Q: What does r²SCAN+rVV10 give for Si2TeSe3 (space group C2)?
A: The shear modulus is 16 GPa and the Young's modulus is 40 GPa.

Task: estimate the r²SCAN result for BaGeN2 (space group Cmce).
Answer: shear modulus 28 GPa and Young's modulus 77 GPa

Q: What does PBEsol give for TaW3 (space group P4/mmm)?
A: The shear modulus is 133 GPa and the Young's modulus is 346 GPa.

Task: estimate the r²SCAN result for LiIn4Se5 (space group P-3m1).
Answer: shear modulus 12 GPa and Young's modulus 29 GPa

Q: What does r²SCAN+D4 give for GeSiTe3 (space group R-3)?
A: The shear modulus is 14 GPa and the Young's modulus is 35 GPa.

Task: estimate the r²SCAN result for K8TaMo7O24 (space group P4/mmm).
Answer: shear modulus 130 GPa and Young's modulus 323 GPa

Task: estimate the r²SCAN result for BaCo2Ge2 (space group I4/mmm).
Answer: shear modulus 36 GPa and Young's modulus 90 GPa

Task: estimate the PBEsol result for BeAlSiO3N (space group P2_1/m).
Answer: shear modulus 83 GPa and Young's modulus 216 GPa

Q: What does r²SCAN give for MgAl2SiAs4 (space group I-42m)?
A: The shear modulus is 39 GPa and the Young's modulus is 98 GPa.

Task: estimate the r²SCAN result for Na2BiSbSe4 (space group C2).
Answer: shear modulus 16 GPa and Young's modulus 39 GPa

Task: estimate the r²SCAN result for Li3Pd4Be16Al (space group I-42m).
Answer: shear modulus 113 GPa and Young's modulus 261 GPa

Q: What does r²SCAN give for ThMo6Se2S6 (space group R-3)?
A: The shear modulus is 56 GPa and the Young's modulus is 141 GPa.